Simulation summary

C8H8Cl2N4 in P-1 was studied in r2SCAN+rVV10, where its conduction-band effective mass at 15° to the b direction equals 1.9 mₑ, its CB effective mass m_e* at 16° from the a* direction equals 5.2 mₑ and its effective mass of electrons at an angle of 5° to the normal of the ab plane equals 36 mₑ.
CaMnSi in P4/nmm was studied in r2SCAN, where its modulus of the manganese nuclear quadrupole coupling e²Qq/h equals 12.9 MHz, its highest Mn NQR frequency equals 3.86 MHz, its electric field gradient V_zz at Si equals 0.61 ×10²¹ V/m² and its EFG asymmetry parameter η at the Si site equals 0.00.
Y3Mg9Pd2 in Immm was studied in r2SCAN, where its mean Y Bader volume equals 21.1 Å^3, its mean Mg Bader volume equals 15.6 Å^3 and its mean Pd Bader volume equals 45.8 Å^3.
Y2ZrAs3 in I4/mmm was studied in r2SCAN, where its Im ε_inter at ħω = 0.5 eV equals 5.7, its Im ε_inter at ħω = 0.75 eV equals 3.8, its Im ε_inter at ħω = 1 eV equals 5.6, its Im ε_inter at ħω = 1.25 eV equals 7.3, its Im ε_inter at ħω = 1.5 eV equals 7.9 and its Im ε_inter at ħω = 2 eV equals 8.1.
C4H4O2N2 in P-1 was studied in HSE06, where its calculated smallest direct band-gap energy E_g,dir equals 3.56 eV and its calculated fundamental gap including spin–orbit effects equals 3.39 eV.
Within r2SCAN+rVV10, LaY3Sb4 in Cmmm is found to have a Fermi-level density of states of 0.10 per eV per atom.
Within r2SCAN+rVV10, InSbS in Cm is found to have an electron effective mass along the b axis of 0.17 mₑ, a CB effective mass m_e* at 8° from the a* direction of 0.21 mₑ and an electron effective mass in a direction tilted 8 degrees from the c axis of 0.55 mₑ.
Tl2CuCl2F2 in Cmce was studied in r2SCAN+rVV10, where its splitting between the top valence band and the next same-spin band equals 0.00 eV.